Tl2LiIrCl6 (space group I4/m) by HSE12s -> B0 26 GPa
β-CoGa, at 3 GPa by DFT-PBEsol -> B0 216 GPa
Sc4Zr2Pd5Pt (space group C2/m, No. 12) by DFT-PBEsol -> B0 131 GPa
TiNb2V2N5 (space group P3m1) by PET-OMAD-S (machine-learned potential) -> B0 293 GPa
In2BaCl2Br2 (space group C2/m, No. 12) by rVV10 -> B0 16 GPa
MgAlIn2 (space group I-4m2, No. 119) by hybrid DFT (HSE06) -> B0 47 GPa
AgGaP2Se5S (space group P1, No. 1) by HSE06+D3(BJ) -> B0 36 GPa
half-Heusler ZrNiGe (space group F-43m) by PET-OMat-S (machine-learned potential) -> B0 139 GPa
Pb2Sn2TeSSe2 (space group Pm, No. 6) by DFT-PBEsol -> B0 39 GPa
Sr3Ga3Ge2SbO14 (space group P321) by SevenNet-l3i5 (machine-learned potential) -> B0 93 GPa
HfH2SeS (space group C2/m, No. 12) by HSE06+D3(BJ) -> B0 21 GPa
Al7PAs6 (space group R3m, No. 160) by DFT-PBEsol -> B0 74 GPa
AlB4N5 (space group I-4m2) by GFN1-xTB (tight binding) -> B0 297 GPa
CaIn2PbI6 (space group R3, No. 146) by PET-OMat-S (machine-learned potential) -> B0 15 GPa
MgCd5ZnTe7 (space group R3m, No. 160) by MACE-MPA-0 (machine-learned potential) -> B0 34 GPa
La2AuCuGe2 (space group P3m1, No. 156) by PET-OMAD-S (machine-learned potential) -> B0 82 GPa
In2STe2 (space group Imm2, No. 44) by PET-OMAD-S (machine-learned potential) -> B0 21 GPa
BaTa2O6 (space group Pbam) by N12 -> B0 136 GPa
Hg2SnGeAs2P2 (space group C2, No. 5) by DFT-PBEsol -> B0 64 GPa
Pd4GeSi (space group P4/mmm) by DFT (r2SCAN) -> B0 161 GPa
Cr2Ni3Pt3 (space group Fmmm, No. 69) by DFT-PBEsol -> B0 239 GPa
Ca2SbI (space group R-3m, No. 166) by DFT-PBEsol -> B0 28 GPa
FrRb2Ag3Bi2 (space group R-3m, No. 166) by PET-MAD-S 1.6 (machine-learned potential) -> B0 17 GPa
CrMoPt8 (space group P4/m, No. 83) by PET-OMat-S (machine-learned potential) -> B0 225 GPa
Rb2GaAlO4 (space group I-4, No. 82) by DFT-PBEsol -> B0 71 GPa
cobalt(II) selenide (space group P63/mmc, No. 194) by DFT-PBEsol -> B0 157 GPa
Ca2C4N4Se3S (space group P1) by MACE-MPA-0+D3(BJ) (machine-learned potential) -> B0 29 GPa
Cs2CaCd2Te4 (space group C2/m, No. 12) by DFT-PBEsol -> B0 20 GPa
NiPd3Co4 (space group C222, No. 21) by DFT-PBEsol -> B0 216 GPa
MgCrTeO6 (space group P312, No. 149) by DFT-PBEsol -> B0 129 GPa
Al4P2AsSb (space group P3m1) by DFT-PBEsol -> B0 72 GPa
ScZrRh2 (space group Fm-3m, No. 225) by DFT-PBEsol -> B0 167 GPa